Calculated properties

PBE0-D3(BJ)/SMD//B3LYP-D4 predicts that HF2⁻-mediated Si–O bond breaking with NH4⁺ participation in the SiO2 model compound Si(OSiH3)3-OSiH3 in water (1 M pre-complexed etchant, +3 explicit H2O, associative route) (remark: this method missed its lab check) has a ΔGRC relative to isolated reactants (T = 25 °C) of 33.1 kJ/mol, a Gibbs energy of activation Δ‡G for TS1 measured from the isolated reactants (formation of the Si-F bond, 25 °C) of 62.4 kJ/mol, a Gibbs free energy of the intermediate (adduct) relative to the separated reactants at 25 °C of 46.3 kJ/mol, a free energy at 25 °C of the transition state TS2 for Si–O cleavage with 2-fold H transfer relative to the reactants at infinite separation of 60.6 kJ/mol and a relative free energy of the product complex (PC) at 25 °C, with the sum of the isolated reactants set to zero of 27.2 kJ/mol. G0W0@ωB97X-D3(BJ)//ωB97X-D3(BJ) predicts that gaseous Li(MeCp) (name: (methylcyclopentadienyl)lithium) (remark: not checked against measurements) has an ionisation energy of occupied level 8, counted from the highest, degenerate levels grouped of 14.2 eV, an ionisation energy of occupied level 9, counted from the highest, degenerate levels grouped of 16.0 eV, an ionisation energy of occupied level 10, counted from the highest, degenerate levels grouped of 16.9 eV, an ionisation energy of occupied level 11, counted from the highest, degenerate levels grouped of 17.3 eV, an ionisation energy of occupied level 12, counted from the highest, degenerate levels grouped of 20.7 eV and an ionisation energy of occupied level 13, counted from the highest, degenerate levels grouped of 21.6 eV. DD-RSH-CAM predicts that substitutional P on the Mg site (PMg) in rutile magnesium fluoride (P42/mnm, no. 136) (remark: an unsure finite-size correction; a charge may not be stable; the host's gap may be too wide) has a (-4/-5) level relative to the valence band maximum of 13.03 eV and a (-4/-5) level's depth below the conduction band minimum of 1.18 eV. ωB97M-V/SMD//B3LYP-D4 with no outer waters predicts that [Zr(C4H4O4)(OH)2(H2O)2] (solvent: water) (distorted octahedral, singlet, ligand bound by 2 carboxyl O; ligand, in any protonation state: succinate) has a smallest Zr–O_carboxyl WBI of 0.51, a max WBI(Zr–O_carboxyl) of 0.59, a Wiberg bond order of the Zr–hydroxide bond of 0.94, a minimum Zr–water Wiberg bond order of 0.28 and a maximum Zr–OH₂ Wiberg bond index of 0.33. DD-r2SCAN gives F on O's site in cubic Sc2O3 (Ia-3) (net spin 1 μB at charge 0 and 0 μB at charge -1) (remark: such values missed their lab check) a reorganization energy in charge state 0, from the optimized geometry of charge state -1 of 1.03 eV, a Huang–Rhys S of the final charge state 0 after a vertical transition at the geometry of charge state -1 of 21, an effective vibrational quantum ħΩ at charge 0 along the generalized coordinate Q between charge states 0 and -1 of 42 meV, a reorganization energy in charge state -1, from the optimized geometry of charge state 0 of 0.91 eV, a Huang–Rhys S of the final charge state -1 after a vertical transition at the geometry of charge state 0 of 18 and an effective vibrational quantum ħΩ at charge -1 along the generalized coordinate Q between charge states 0 and -1 of 41 meV. a mean-field microkinetic model on r2SCAN+rVV10//rev-vdW-DF2 (worse than guessing on published processes) predicts that thermal MoF6/NH3 ALD of Mo2N on β-Mo2N(001) with Mo/N termination (doses: 10 Pa for 2 s then 100 Pa for 10 s, with 5 s purges) (remark: this model missed its lab check; the model lacks some of a nitride's states, so a lack of growth may be false; saturation is unsure, as dense layers rebuild the surface; no growth of Mo2N, with solid MoF3 favoured; that may be false, as this functional puts deposition too far uphill) has a net growth per cycle of molybdenum at a deposition temperature of 200 °C of 0.00 atoms/nm², a net growth per cycle of nitrogen at a deposition temperature of 200 °C of 0.00 atoms/nm², a net growth per cycle of molybdenum at a deposition temperature of 300 °C of 0.00 atoms/nm², a net growth per cycle of nitrogen at a deposition temperature of 300 °C of 0.00 atoms/nm², a net growth per cycle of molybdenum at a deposition temperature of 400 °C of 0.00 atoms/nm² and a net growth per cycle of nitrogen at a deposition temperature of 400 °C of 0.00 atoms/nm². transition-state theory on r2SCAN+rVV10 gives the reaction Zr-O + H2S → Zr-SH + H-O of one molecule with one Zr-O bond in a-ZrO2 (attack on Zr bonded to 6 O, cleaving one typical 2.04 Å bond to O that links 3 Zr, at 106° and 142° to that bond) (remark: not checked against measurements; a learned potential made the glass; other bonds change too; the search is unsure in glasses with a metal; the attacked bond doesn't fully break; no tunnelling or back reaction) a base-10 logarithm of the unimolecular rate constant in s⁻¹ for reaction of the pre-reactive complex at 400 °C of 8.5, a log10(r/s⁻¹) for the per-bond rate r at 400 °C and an equilibrium gas pressure of 1 bar of -17.8, a base-10 logarithm of the unimolecular rate constant in s⁻¹ for reaction of the pre-reactive complex at 900 °C of 10.5 and a log10(r/s⁻¹) for the per-bond rate r at 900 °C and an equilibrium gas pressure of 1 bar of -8.4. r2SCAN with semicore states gives an O atom (bonded to 4 In at 2.16 to 2.24 Å) in amorphous In2O3 (pristine structure from quench run 5) (remark: such values missed their lab check; a learned potential made the glass) a ¹⁷O quadrupole coupling constant (C_Q) of 2.03 MHz. harmonic transition-state theory on rev-vdW-DF2 predicts that the reaction HI* → H* + I* on Si-terminated NbSi2(10-12) precovered with 5.2 I per nm² (1.53 nm² cell) (remark: this method missed its lab check on clean surfaces' barriers; the surface itself rearranges; any barrier to entering the layer is left out; the saddle is mainly another motion than the bond's breaking) has a log10 of the reactive uptake coefficient at 300 °C, excluding site blocking by the layer of -0.1. LAK on r2SCAN geometries predicts that an In atom (bonded to 6 O; to 5 O without the defect; 2.96 Å from the defect) at interstitial H (charge -1; as H on metal; nearest metals Ga at 1.6 Å, Ga at 1.8 Å, Ga at 2.8 Å, In at 3.0 Å and Ga at 3.2 Å) in amorphous In-Ga-Zn oxide (In:Ga:Zn = 1:2:1) (remark: such values missed their lab check, which had only other elements; a learned potential made the glass; usually not the lowest form at this charge; the sign means little, as η is near 1) has a quadrupole coupling constant C_Q of ¹¹⁵In of -238 MHz. r2SCAN+rVV10 predicts that a wurtzite-phase Al0.67Sc0.33N (0001) layer between two grounded Ti-terminated TiN (111) contacts (8 cation planes thick, ordered alloy with zigzag chains of the rarer cation, rock-salt TiN strained to fit the film, abrupt single-domain model, with 1 N removed and 1 O added for each outermost cation at its top interface, polarized away from the top interface) (remark: the same calculation in HSE06 missed its lab check; the electrode is strained by up to 5.6%) has an electron barrier height for polarization directed away from the interface of 1.08 eV, an electron SBH at the interface on the head side of the polarization vector of 1.77 eV, a φBp at the interface where P points from the electrode into the film of 2.32 eV and an EF − EV at the interface that the polarisation points towards of 1.63 eV. r2SCAN molecular dynamics gives one impact of a neutral 50 eV Ar atom on fluorinated monoclinic HfO2(-111) surface with 18.3 F atoms per nm² (off-normal angle 75°, line of incidence missing F at 1.8 Å above the top by 0.66 Å and F at 1.0 Å above the top by 1.29 Å, substrate at 0 K, z measured downward from the highest host atom, z < 0 above) (remark: one trajectory, not a mean) a projectile depth d(t = 0.8 fs) of -4.67 angstrom, a projectile depth d(t = 5 fs) of -4.50 angstrom, a projectile depth d(t = 9.2 fs) of -4.33 angstrom, a projectile depth d(t = 13.4 fs) of -4.17 angstrom, a projectile depth d(t = 17.6 fs) of -4.00 angstrom and a projectile depth d(t = 21.8 fs) of -3.85 angstrom.